First-principles data

Crystal & Symmetry & System & Theory & Result \\
\hline
(1 0 0) TiPdAu$_{2}$ surface & Pmmn, No. 59 & 4.7 Å film & WC & WF 4.93 eV \\
CoPt2Ni4 & C2/m & (100) surface, 8.4 Å film & MACE-MPA-0 (machine-learned potential) & γ$_{surf}$ 2.16 J/m^2 \\
(0 0 1) CdGeO$_{3}$ surface & C2/c, No. 15 & 5.3 Å film & PBEsol+D3(BJ) & electron affinity (EA) 4.73 eV \\
In4Ga4SSe7 & P1 & neutral Se vacancy (site 7 of 7), 32-atom cell & r²SCAN+D3(BJ) & average outward movement of the atoms coordinating the defect site -0.139 Å; max. displacement of host atoms 0.552 Å \\
Ti$_{2}$Ir$_{2}$NiCuAl$_{2}$ & P$\bar{4}$m2, No. 115 & neutral iridium-on-titanium antisite defect, 32-atom cell, from the pure elements & DFT (r2SCAN) & defect formation enthalpy ΔH$_{f}$ 1.85 eV \\
Cd$_{2}$HgZn$_{3}$S$_{6}$ & P3m1, No. 156 & - & DFT (LDA) & calculated largest energy gap near the Fermi level 0.809 eV; calculated energy separation between the highest filled and lowest empty states 0.809 eV \\
(1 0 0) SrNi$_{2}$P$_{2}$ surface & I4/mmm, No. 139 & 15.6 Å film & DFT (r2SCAN) & γ$_{surf}$ 1.08 J/m^2 \\
SrNi$_{2}$Zn$_{3}$ & P6/mmm, No. 191 & - & hybrid DFT (HSE06) & mean density of states in a window of roughly ±0.4 eV centred on E$_{F}$ 0.377 states/eV per atom; isotropic shear modulus μ (Hill approximation) 34.45 GPa; polycrystalline Young's modulus (Hill) 90.11 GPa; c$_{11}$ 110.8 GPa; c$_{12}$ 42.30 GPa; c$_{13}$ 70.15 GPa \\